Simulation summary

At the r²SCAN+rVV10 level, BeSn2N2 (Pm) shows a ρ of 6.44 g/cm^3, an E_hull (compound itself excluded from the hull) of 51 meV atom⁻¹, a cohesive energy per atom of 4.46 eV per atom and a total density of states (TDOS) at E_F of 0.09 per eV per atom. At the r²SCAN level, Sr9La6Al6Re2Tc2O35 (C2/m) shows a ρ of 6.43 g/cm^3, an E_hull (compound itself excluded from the hull) of 26 meV atom⁻¹ and a cohesive energy per atom of 6.24 eV per atom. At the r²SCAN level, Zr3CoZn (P4/mmm) shows a ρ of 7.02 g/cm^3, an E_hull (compound itself excluded from the hull) of 15 meV atom⁻¹, a cohesive energy per atom of 4.90 eV per atom and a total density of states (TDOS) at E_F of 0.78 per eV per atom. At the r²SCAN+rVV10 level, Au3SbSe4 (P2/c) shows a ρ of 7.98 g/cm^3, an E_hull (compound itself excluded from the hull) of 162 meV atom⁻¹ and a cohesive energy per atom of 3.11 eV per atom. According to r²SCAN, Cu2Mo3TeS4 (P6/mmm) has a ρ of 4.70 g/cm^3, a cohesive energy per atom of 4.08 eV per atom and a total density of states (TDOS) at E_F of 0.248 per eV per atom. According to r²SCAN, NbCoAl (Imma) has a ρ of 7.01 g/cm^3, an E_hull (compound itself excluded from the hull) of 78 meV atom⁻¹, a cohesive energy per atom of 5.29 eV per atom and a total density of states (TDOS) at E_F of 0.72 per eV per atom. In experiments on BiVO4 (pucherite, Pbcn), the density is 6.57 g/cm³. At the r²SCAN level, BiVO4 (Ama2) shows a ρ of 5.02 g/cm^3 and a cohesive energy per atom of 5.02 eV per atom. At the r²SCAN+U level, RuV2O5 (P1) shows a ρ of 5.64 g/cm^3, an E_hull (compound itself excluded from the hull) of 56 meV atom⁻¹ and a total density of states (TDOS) at E_F of 0.12 per eV per atom. At the r²SCAN level, Th8PaNi18Ir27 (P6/mmm) shows a ρ of 16.06 g/cm^3, an E_hull (compound itself excluded from the hull) of 11 meV atom⁻¹, a cohesive energy per atom of 6.68 eV per atom and a total density of states (TDOS) at E_F of 0.66 per eV per atom. According to r²SCAN, Ba2PtSn (Cmcm) has a ρ of 7.21 g/cm^3, a cohesive energy per atom of 4.01 eV per atom and a total density of states (TDOS) at E_F of 0.297 per eV per atom. At the r²SCAN level, ZrNbO3N (P21) shows a ρ of 6.01 g/cm^3, an E_hull (compound itself excluded from the hull) of 54 meV atom⁻¹ and a cohesive energy per atom of 7.05 eV per atom. At the r²SCAN+U level, NiSc2O4 (P4122) shows a ρ of 4.31 g/cm^3 and an E_hull (compound itself excluded from the hull) of 99 meV atom⁻¹.